{"formula": "amorphous InGaZnO4 (cooled at 270 K/ps)", "case": "O atom (bonded to 2 In and 2 Zn at 2.01 to 2.22 Å), defect-free, quenched sample 8", "xc": "LAK on r2SCAN geometries", "remark": "such values missed their lab check; a learned potential made the glass", "¹⁷O NMR quadrupolar coupling parameter C_Q [MHz]": 1.27}
{"formula": "amorphous multicomponent oxide with In, Ga and Zn cations in a mole ratio of 3:1:2", "case": "O atom (bonded to 1 In and 3 Zn; 3.81 Å from the defect) at an O vacancy (charge 0; the missing O was bonded to 1 In, 1 Ga and 2 Zn; nearest metals Ga at 1.7 Å, Zn at 1.8 Å, Zn at 1.9 Å, In at 2.6 Å and Ga at 3.3 Å)", "xc": "r2SCAN meta-GGA", "remark": "such values missed their lab check; a learned potential made the glass", "¹⁷O NMR quadrupolar coupling parameter C_Q [MHz]": 2.07, "η (EFG)": 0.75}
{"formula": "amorphous In-Ga-Zn oxide (In:Ga:Zn = 5:1:6)", "case": "O atom (bonded to 2 In and 2 Zn; 2.68 Å from the defect) at an O vacancy holding two H (charge +2; as one H on metal and a hydroxyl; the missing O was bonded to 3 In; nearest metals In at 2.0 Å, In at 2.3 Å, In at 2.6 Å, In at 2.9 Å and In at 3.3 Å)", "xc": "r2SCAN meta-GGA", "remark": "such values missed their lab check; a learned potential made the glass", "¹⁷O NMR quadrupolar coupling parameter C_Q [MHz]": -1.13, "η (EFG)": 0.80}
{"formula": "amorphous multicomponent oxide with In, Ga and Zn cations in a mole ratio of 2:1:1", "case": "O atom (bonded to 1 In, 1 Ga and 1 Zn at 1.79 to 2.08 Å), defect-free, quenched sample 5", "xc": "HSE06 on r2SCAN geometries", "remark": "such values missed their lab check; a learned potential made the glass", "¹⁷O NMR quadrupolar coupling parameter C_Q [MHz]": 4.82}
{"formula": "amorphous Ga-Zn mixed oxide with a molar Ga-to-Zn ratio of 1:2", "case": "O atom (bonded to 1 Ga and 2 Zn at 1.79 to 1.93 Å), defect-free, quenched sample 2", "xc": "HSE06 on r2SCAN geometries", "remark": "such values missed their lab check; a learned potential made the glass", "¹⁷O NMR quadrupolar coupling parameter C_Q [MHz]": 4.81}
{"formula": "amorphous In-Ga mixed oxide with a molar In-to-Ga ratio of 1:1", "case": "O atom (bonded to 2 In and 1 Ga; 3.39 Å from the defect) at an O vacancy holding two H (charge +2; as one H on metal and a hydroxyl; the missing O was bonded to 2 In and 1 Ga; nearest metals Ga at 1.9 Å, In at 2.3 Å, In at 2.3 Å, Ga at 3.6 Å and In at 3.7 Å)", "xc": "LAK on r2SCAN geometries", "remark": "such values missed their lab check; a learned potential made the glass", "¹⁷O NMR quadrupolar coupling parameter C_Q [MHz]": 5.06}
{"formula": "amorphous form of Ga2O3", "case": "O atom (bonded to 3 Ga at 1.83 to 1.91 Å), defect-free, quenched sample 1", "xc": "r2SCAN with semicore states", "remark": "such values missed their lab check; a learned potential made the glass", "¹⁷O NMR quadrupolar coupling parameter C_Q [MHz]": 6.06}
{"formula": "amorphous Ga-Zn oxide (Ga:Zn = 5:1)", "case": "O atom (of a hydroxyl; neighbours Ga at 1.89 Å (which has 5 O), Ga at 1.94 Å (3 O); H at 0.970 Å; 0.97 Å from the defect) at interstitial H (charge -1; as a hydroxyl; nearest metals Ga at 2.4 Å, Ga at 2.4 Å, Zn at 2.9 Å, Ga at 2.9 Å and Ga at 3.3 Å)", "xc": "LAK on r2SCAN geometries", "remark": "such values missed their lab check; a learned potential made the glass; metals trap two of the electrons, and in HSE06 such forms are almost never as stable as charge +1", "¹⁷O NMR quadrupolar coupling parameter C_Q [MHz]": 7.75, "η (EFG)": 0.86}